Compound, Symmetry, Functional, E_f [eV per atom]
MgGa2Te4, R3, DFT-r2SCAN, -0.59
Ru3Al2Si3, P-4n2, r2SCAN+rVV10, -0.64